DFT results

## non-crystalline In–Ga–Zn oxide with [In]:[Ga]:[Zn] = 1:4:1, O atom (bonded to 1 In and 3 Ga; 2.94 Å from the defect) at an O vacancy holding one H (charge -1; as H on metal; the missing O was bonded to 1 In and 2 Ga; nearest metals In at 1.8 Å, Ga at 1.8 Å, Ga at 2.4 Å, Ga at 3.2 Å and Ga at 3.3 Å)
HSE06 on r²SCAN geometries results
remark: such values missed their lab check; a learned potential made the glass; metals trap two of the electrons, and in HSE06 such forms are almost never as stable as charge +1
NQCC C_Q for ¹⁷O: 3.87 MHz

## copper (Cu) (#225), ordered alloy with Al on 1 of 16 Cu sites, neutral Cu15Al cell of symmetry Im-3m, in tension along [110], other stresses relaxed
DFT-PBEsol results
remark: not checked against measurements; earlier instabilities weren't tested
theoretical tensile strength, taken at the first true-stress peak: 5.23 GPa
nominal tensile strain at the stress maximum: 7.5 %
relative change in ideal tensile strength (ITS) compared with the undoped material: -7.8 %

## a Ge dangling bond (backed by three O) with added O near the interface of GeO2 on Ge(001), 3.6 Å into the amorphous GeO2 from interface 2
HISS results
remark: one site in one model; the site was built around H, so may be tight; a lower structure may be missing; the passivant also bonds to other atoms; its rebonding leaves an atom further out short of a bond; not checked against measurements
binding energy with respect to atomic O (positive = exothermic binding), q = -1 → -1: 5.29 eV
BE relative to gas-phase atomic O (E<sub>C</sub> − E<sub>F</sub> = 0 in Ge, positive = favorable binding): 5.29 eV

## clean (10-10) facet of AlN, ordered monolayer of the carboxylic acid C12H24O2 (R-COOH → RCOO* + H*, R = undecyl, H* on a surface anion), 3.24 molecules per nm², 1 per cell
BEEF-vdW on rev-vdW-DF2 geometries results
remark: this kind of calculation missed its lab check; such changes were mostly too negative
work function shift relative to the uncoated surface, from the vacuum potential step in the absence of band bending: -1.38 eV